Computed values

Task: estimate the PBE+D3(BJ) result for a neutral N antisite on the Cl site in Ti2N2ClBr (#160) (24-atom supercell, elemental reference states).
Answer: defect formation enthalpy ΔH_f 5.29 eV

Task: estimate the PET-OMat-S+D3(BJ) (machine-learned potential) result for a neutral W monovacancy (next to 3 S and 3 Se) in W2S3Se (#160) (24-atom supercell, elemental reference states).
Answer: defect formation enthalpy ΔH_f 5.10 eV

Task: estimate the PET-OMat-S (machine-learned potential) result for a neutral Si monovacancy in NiSi2 (#140) (in-plane strain: +0.8% biaxial, plane: (001), cell size: 24 atoms, μ_Si at the Si-rich limit).
Answer: defect formation enthalpy ΔH_f 0.31 eV

Q: What does GGA-PBEsol give for a neutral Ge monovacancy (site 2 of 5) in SiGe (#1) (Ge-rich case, periodic cell with 30 atoms) (remark: doubtful: a label or description may not fit the structure that was computed)?
A: The defect formation enthalpy ΔH_f is 2.73 eV.

Task: estimate the PET-OMat-S (machine-learned potential) result for a neutral Y vacancy in YAlO3 (R32) (40-atom cell, from the pure elements).
Answer: defect formation enthalpy ΔH_f 10.41 eV

Task: estimate the GGA-PBEsol result for a neutral P monovacancy in Al2PAs (#160) (-1% biaxial strain in the (0001) plane (cubic {111}), 28-atom supercell, referenced to the pure elements).
Answer: defect formation enthalpy ΔH_f 4.20 eV

Q: What does r²SCAN give for neutral H at an interstitial site in 4H-Ge (32-atom supercell, elemental reference states) (remark: doubtful: it includes the strain energy of another functional's geometry)?
A: The defect formation enthalpy ΔH_f is 1.27 eV.

Q: What does PBEsol+D3(BJ) give for a neutral As antisite on the Ga site (next to 4 As) in Ga2AlPAs2 (#156) (24-atom supercell, elemental reference states) (remark: doubtful: it includes the strain energy of another functional's geometry)?
A: The defect formation enthalpy ΔH_f is 2.04 eV.

Task: estimate the PBE+D4 result for a neutral Al vacancy (site 1 of 2) in InAl2N3 (Cmc21) (24-atom cell, from the pure elements) (remark: doubtful: it includes the strain energy of another functional's geometry).
Answer: defect formation enthalpy ΔH_f 8.93 eV

Q: What does PBE+D3(BJ) give for neutral C at an interstitial site in beta-tin Si (32-atom supercell, elemental reference states) (remark: doubtful: it includes the strain energy of another functional's geometry)?
A: The defect formation enthalpy ΔH_f is 2.02 eV.

Task: estimate the vdW-DF-cx result for a neutral Ge-on-Si antisite (next to 3 Si and 1 Sn) in Si3GeSn2 (P3m1) (24-atom cell, from the pure elements) (remark: doubtful: it includes the strain energy of another functional's geometry).
Answer: defect formation enthalpy ΔH_f -0.10 eV

Task: estimate the GGA-PBEsol result for a neutral N monovacancy (next to 3 Ge and 1 Mg) in MgGeN2 (#156) (36-atom supercell, elemental reference states).
Answer: defect formation enthalpy ΔH_f 2.63 eV

Task: estimate the revPBE+D3 result for a neutral N monovacancy (site 2 of 4) in Zn2GeSiN4 (#7) (32-atom supercell, elemental reference states) (remark: doubtful: it includes the strain energy of another functional's geometry).
Answer: defect formation enthalpy ΔH_f 4.17 eV

Task: estimate the LAK result for a neutral Al monovacancy in Ga2AlInO6 (#146) (40-atom supercell, elemental reference states) (remark: doubtful: it includes the strain energy of another functional's geometry).
Answer: defect formation enthalpy ΔH_f 13.39 eV

Q: What does GGA-PBEsol give for a neutral Ge antisite on the Si site (site 3 of 3) in Sn2GeSi3N8 (#6) (28-atom supercell, elemental reference states)?
A: The defect formation enthalpy ΔH_f is 2.23 eV.

Q: What does GGA-PBEsol give for a neutral P monovacancy (next to 3 Al and 1 In) in In2GaAlP4 (#156) (32-atom supercell, elemental reference states)?
A: The defect formation enthalpy ΔH_f is 3.42 eV.